Computed values

[r²SCAN+rVV10 with HSE06 band edges] arsenic selenide (#12), Cl replacing Se, 4i site, CN = 3 (As), mean d = 2.62 Å (remark: this method missed its lab check): ε(+/-) − Ev = 0.75 eV, Ec − ε(+/-) = 0.31 eV
[r²SCAN+rVV10//rev-vdW-DF2] cyclo[CH2CH2CH2CH2CHCH] adsorbed on Mo(110) (remark: the same calculation in rev-vdW-DF2 missed its lab check): adsorption energy ΔE_ads (exothermic negative) = -2.01 eV, E_f (vs. CH₄(g), H₂(g)) = 3.90 eV
[transition-state theory on ωB97M-V//r²SCAN+rVV10] non-crystalline SiO₂ with 4.1 surface OH groups per square nanometer, reaction O-H* + Mo(NtBu)2(NMe2)2 → O-Mo(NtBu)2(NMe2)* + HNMe2 (Mo(NtBu)2(NMe2)2 = bis(tert-butylimido)bis(dimethylamido)molybdenum) at a full inhibitor layer of acetic acid (bound by AcOH + OH* → C2H3O2* + H2O; 3.4 per nm²), less one molecule per cell,, at a gas pressure of 10 Pa, in a 1.45 nm² simulation cell (remark: not checked against measurements; an unconfirmed saddle; one patch of a glass that a learned potential made; the slab has a lower form; with estimated vibrations): Arrhenius parameter Ea for the rate constant from the adsorbed state at 250 °C = 0.18 eV, log10(k/s⁻¹) from the adsorbed state at 250 °C = 10.6, log10(k_−1/s⁻¹) for the reverse step at 250 °C = 9.5, log10 of the fraction of impinging molecules that react at 250 °C = -0.3
[r²SCAN + Boltzmann transport (3- and 4-phonon scattering)] rutile germania (#136), orientationally averaged (remark: not checked against measurements): lattice thermal conductivity at room temperature without isotope scattering = 56.9 W/m-K
[ωB97M-V//ωB97X-D3(BJ)] the gas-phase dissociation Se(NHMe)2⁻ (in loosely held pieces) → Se(NHMe)⁻ + NHMe (remark: not checked against measurements; the ion is at best metastable): reaction energy for dissociation at 0 K = 0.51 eV
[r²SCAN ΔSCF] amorphous InGaZnO_x (In/Ga/Zn molar ratio 5/1/6), O atom (of a hydroxyl; neighbours Zn at 2.09 Å (which has 4 O), In at 2.32 Å (6 O), In at 2.39 Å (5 O); H at 0.968 Å; 0.97 Å from the defect) at interstitial H (charge +1; as a hydroxyl; nearest metals Zn at 2.6 Å, In at 2.7 Å, In at 2.7 Å, In at 2.9 Å and Zn at 2.9 Å) (remark: a learned potential made the glass; without the cell's charged background, about 0.2 eV higher per unit of positive charge): O 1s core-level binding energy shift relative to the O average in the defect-free film = 1.94 eV
[HSE06 ΔSCF on r²SCAN geometries] amorphous In-Ga-Zn oxide (In:Ga:Zn = 1:2:1), O atom (neighbours Ga at 1.79 Å (which has 4 O), In at 2.08 Å (5 O), In at 2.31 Å (6 O); 2.77 Å from the defect) at an O vacancy holding one H (charge -1; as H on metal; the missing O was bonded to 1 In and 2 Ga; nearest metals Ga at 1.9 Å, In at 2.5 Å, Ga at 2.7 Å, In at 3.0 Å and In at 3.6 Å) (remark: not checked against measurements; a learned potential made the glass; metals trap two of the electrons, and in HSE06 such forms are almost never as stable as charge +1; includes a lasting rearrangement of the glass; without the cell's charged background, about 0.2 eV higher per unit of positive charge): O 1s core-level binding energy shift relative to the O average in the defect-free film = -0.15 eV
[LAK on r²SCAN geometries] InGaZnO₄ quenched into the amorphous state at 3 K ps⁻¹, O atom (bonded to 1 In, 1 Ga and 2 Zn; to 1 In, 1 Ga and 1 Zn without the defect; 3.58 Å from the defect) at an O vacancy holding one H (charge -1; as H on metal; the missing O was bonded to 2 In, 1 Ga and 1 Zn; nearest metals Zn at 1.7 Å, Ga at 1.7 Å, In at 2.0 Å, In at 2.3 Å and Zn at 3.2 Å) (remark: such values missed their lab check; a learned potential made the glass; it may ionize in a larger cell; metals trap two of the electrons, and in HSE06 such forms are almost never as stable as charge +1): C_Q(¹⁷O) = -1.96 MHz
[optB86b-vdW on r²SCAN geometries] ditungsten carbide (#162), Ti diffusion via vacancies, substitutional on the W site, paired with a W vacancy, chemical potentials limited by the elemental phases or spontaneous vacancy formation, competing compounds neglected (remark: the same calculation in r2SCAN missed its lab check; diffusion in real samples may be far faster): W-rich activation energy for diffusion via equilibrium vacancies = 4.64 eV, C-rich activation energy for diffusion via equilibrium vacancies = 4.57 eV
[HSE06 + Boltzmann transport with a constant relaxation time] CsCl-type ZnLa, r2SCAN lattice parameters and atomic positions (remark: the same calculation in r2SCAN missed its lab check on Hall coefficients for a constant mean free path; the lattice has imaginary phonons at 295 K in one or more functionals): ordinary Hall coefficient R0 in the weak-field limit at 295 K (negative for electron-like carriers) = -2.52 ×10⁻¹⁰ m³/C
[ωB97M-V/C-PCM//B3LYP-D4] wet-chemical oxidation by aqueous HO₂⁻ of the Si-Si bond of SiHF-Si on a Si(100)-like edge of a 10-atom Si cage cluster passivated with H, extra explicit H2O: 3, etchant: 1 mol/L, reaction type: multistep oxidation (remark: this method missed its lab check; no saddle was found, so a constrained structure stands in for it): relative Gibbs energy of TS1 (Si-O formation, 25 °C, separated reactants taken as zero) = 26.2 kJ/mol
[optB88-vdW//rev-vdW-DF2] CH₃CH₂C(a) → CH₃CHC(a) + H(a) on the Ir(111) facet (remark: not checked against measurements): reaction energy for separately adsorbed reactants and products = 0.14 eV
[ωB97M-V//ωB97X-D3(BJ)] gas-phase dissociation Ti(NMe2)3⁺ → Ti(NMe2)2⁺ + NMe2 (remark: not checked against measurements): reaction energy for dissociation at 0 K = 3.51 eV
[DFT (r2SCAN)] NiAl (Pm-3m), free-standing 4.05 nm thick (110) film, 20 atomic layers: DOS at EF = 0.405 states/(eV atom)
[LC-ωPBE-D3(BJ)/SMD//B3LYP-D4] acid-hydrolytic rupture of the Si–N linkage of Si(NH₂)₂F-NHSiH₃ (a molecular model of silicon nitride) by H₃O⁺ in aqueous media, 6 additional explicit water molecules, 1 M etchant, associative mechanism (remark: this method missed its lab check; in ωB97M-V/SMD it lies below a neighboring minimum, so is no barrier from that side): ΔG(separated reactants → TS2) at 25 °C with 2 H transfers in TS2 = -20.2 kJ/mol, ΔG‡ of TS5 measured from the separated reactants (H-transfer step, 25 °C) = -58.9 kJ/mol
[r²SCAN+rVV10 on r²SCAN geometries] Sc atom inserted into amorphous Si₃N₄, EF at midgap (remark: not checked against measurements; a learned potential made the glass; the guest binds to a flaw of the glass in some cells): energetically favoured charge state = 1 e
[DFT (r2SCAN)] indium gallium oxide (amorphous, 1 In per 2 Ga), O vacancy (charge +1; the missing O was bonded to 3 Ga; nearest metals Ga at 1.9 Å, Ga at 2.0 Å, Ga at 2.5 Å, In at 3.2 Å and Ga at 3.3 Å) (remark: not checked against measurements; a learned potential made the glass; it may ionize in a larger cell; this form is never the stable one in HSE06): overall ESR hyperfine broadening from In, Ga and H nuclei (standard deviation σ) = 110.2 mT, root-mean-square width of the entire electron spin resonance spectrum arising from indium, gallium and hydrogen hyperfine interactions (neglecting the nucleus that broadens it most) = 24.7 mT, spin PR (fraction of the ~180-atom supercell) = 0.032
[transition-state theory on rev-vdW-DF2//r²SCAN+rVV10] clean Si(001)-2x1, reaction SiH4(g) → SiH3* + H* (dissociative adsorption; SiH3 goes to the Ge atom and H to the Si atom) at the two atoms of one dimer (bare Si and bare Ge), surface supercell of 2.36 nm² (remark: r2SCAN+rVV10 missed its lab check on barriers): log10(k/s⁻¹) from the adsorbed state at 800 °C = 10.4, log10(k/s⁻¹) from the adsorbed state at 1000 °C = 10.8
[PBEsol ΔSCF on r²SCAN+rVV10 geometries] amorphous Al₂O₃ bearing 7.2 fluorine atoms per square nanometer, Si atom (bonded to 3 H and N) of intact adsorbed SiH3(NiPr2), adsorbate coverage of 0.90 per nm² (remark: its lab check passed, but had no case like this; one small patch, and a learned potential made the glass; the surface is metastable, as it has a lower form; a bond of the surface opens): Si 2p3/2 XPS peak position on a binding-energy scale zeroed at the adsorbate-free surface's vacuum level and calibrated with one measured line = 107.69 eV
[HSE06 ΔSCF on r²SCAN geometries] amorphous InGaZnO_x (In/Ga/Zn molar ratio 4/2/3), In atom (neighbours O at 2.08, 2.11, 2.14, 2.14 and 2.24 Å; nearest metal In at 3.19 Å), quenched sample no. 3, free of defects (remark: not checked against measurements; a learned potential made the glass): In 3d core-level binding energy shift relative to the In average in the defect-free film = 0.01 eV
[HSE06 ΔSCF on r²SCAN geometries] amorphous In-Ga-Zn oxide (In:Ga:Zn = 3:1:1), O atom (of a hydroxyl; neighbours Zn at 2.11 Å (which has 4 O), In at 2.26 Å (6 O), In at 2.28 Å (5 O); H at 0.977 Å; 0.98 Å from the defect) at interstitial H (charge +1; as a hydroxyl; nearest metals In at 2.6 Å, In at 2.7 Å, Zn at 2.9 Å, In at 2.9 Å and In at 3.1 Å) (remark: a learned potential made the glass; without the cell's charged background, about 0.2 eV higher per unit of positive charge): O 1s core-level binding energy shift relative to the O average in the defect-free film = 1.80 eV
[PBEsol ΔSCF on r²SCAN+rVV10 geometries] (0001)-oriented β-Si₃N₄ with surface concentrations of 6.0 × 10¹⁴ NH₂/cm² and 6.0 × 10¹⁴ NH/cm², C atom (in C8H10O2Ru; bonded to 3 H and C; one of 2 alike) of the adsorbed product of the step Ru(dmbd)(CO)3 → Ru(dmbd)(CO)2* + CO (dmbd = 2,3-dimethylbutadiene), adsorbate coverage of 0.67 per nm² (remark: its lab check passed, but had no case like this; the product may have lower forms): C 1s XPS peak position on a binding-energy scale zeroed at the adsorbate-free surface's vacuum level and calibrated with one measured line = 289.25 eV
[rev-vdW-DF2] Co(acac)2 adsorbed on Co/Si-terminated CoSi(100) precovered with 15.4 Si per nm², 1.56 nm² cell, acac: acetylacetonate (remark: this method missed its lab check on clean surfaces; the surface itself rearranges; the layer is metastable): adsorption energy ΔE_ads (exothermic negative) = -2.18 eV, change in adsorption energy relative to the clean surface (positive = weaker binding) = 0.72 eV
[scalar-relativistic PBE0] an isolated pair of neutral N and Na atoms, lowest electronic state found, relative to the separate atoms (remark: not checked against measurements): potential energy of interaction with the atoms 0.3 Å apart = 844.4 eV, potential energy of interaction with the atoms 0.35 Å apart = 591.2 eV, potential energy of interaction with the atoms 0.4 Å apart = 420.0 eV, potential energy of interaction with the atoms 0.45 Å apart = 302.9 eV, potential energy of interaction with the atoms 0.5 Å apart = 221.2 eV, potential energy of interaction with the atoms 0.6 Å apart = 123.2 eV
[harmonic transition-state theory on RPBE//rev-vdW-DF2] breakdown of BHOH already adsorbed on ruthenium (0001) into BH* and OH*: 300 °C reverse rate constant per site at unit coverages, log10(k/s⁻¹) = 6.3
[DFT (r2SCAN)] rhodium metal (#225), migration of the F interstitial, highest saddle point along the three-dimensional migration path, F with 6 Rh in its first coordination shell (remark: rough, from a coarse k-mesh): relaxation volume = 14.9 Å3
[hybrid DFT (HSE06)] monoclinic hafnia (#14), O-site vacancy adjacent to an O-site vacancy, charge -1, spin 1/2, on the O site with 4 Hf at a mean 2.20 Å and the O site with 4 Hf at a mean 2.20 Å, about Ci symmetry, nucleus: O with 3 Hf at 2.03 to 2.11 Å, 3.6 Å from the atom with the most spin, mean of 2 alike: ¹⁷O A-tensor eigenvalue of smallest magnitude = -3.38 MHz, ¹⁷O A-tensor eigenvalue of intermediate magnitude = -3.51 MHz, ¹⁷O A-tensor eigenvalue of largest magnitude = -9.04 MHz, core-polarization contribution to the ¹⁷O isotropic hyperfine coupling constant = 1.25 MHz
[PBE0-D3(BJ)//ωB97X-D3(BJ)] WHCl₄ → WCl₄ + H (gas phase) (remark: not checked against measurements): bond cleavage energy at 0 K = 1.83 eV
[RPBE//rev-vdW-DF2] the reaction SiCl* + H* → HCl* + Si* on W(110) (remark: only an estimate, as no saddle converged): barrier height from the separately adsorbed reactants = 2.39 eV
[ωB97M-V//ωB97X-D3(BJ)] the gas-phase dissociative electron attachment e⁻ + CF3I → CF2I + F⁻ (remark: not checked against measurements): thermochemical threshold at 0 K = 1.84 eV
[scalar-relativistic CCSD(T)] an isolated pair of neutral Ru and Re atoms, lowest electronic state found, head-on collision, by centre-of-mass energy (remark: not checked against measurements; lacks spin-orbit coupling, which matters here): minimum approach distance at an energy of 10 eV = 1.540 Å, minimum approach distance at an energy of 30 eV = 1.378 Å
[r²SCAN + spin-orbit coupling] GaPd₂Y (#62), structure relaxed with r2SCAN, axes chosen so that a > b > c: areal ballistic conductance for transport normal to the (111) plane = 0.440 ×10¹⁵ S/m²